bare ($\bar{1}$11) surface of monoclinic HfO$_2$, surface O atom (bonded to 3 Hf, and to Sn of the adsorbate; 0.5 Å below the adsorbate-free surface's top heavy atom) beside the adsorbed product of the step Sn(NMe2)4 → Sn(NMe2)3* + NMe2*, coverage = 0.76/nm2 / PBEsol ΔSCF on r2SCAN+rVV10 geometries (remark: its lab check passed, but had no case like this; the product may have lower forms) / core-level O 1s binding energy (from the vacuum level of the adsorbate-free surface, calibrated to one measured line): 535.53 eV / core-level O 1s binding-energy shift (relative to the substrate's own line): -0.12 eV
fluorinated ZnO(10$\bar{1}$0) surface of wurtzite, 11.9 F per nm², surface O atom (bonded to 4 Zn; 1.6 Å below the adsorbate-free surface's top heavy atom) beside reacted HCl (split into Cl (on Zn) and H (on O)), coverage = 0.75/nm2 / HSE06 ΔSCF on r2SCAN+rVV10 geometries (remark: its lab check passed, but had no case like this; the surface is metastable, as it has a lower form; other products may be lower) / core-level O 1s binding energy (from the vacuum level of the adsorbate-free surface, calibrated to one measured line): 537.47 eV / core-level O 1s binding-energy shift (relative to the substrate's own line): 0.23 eV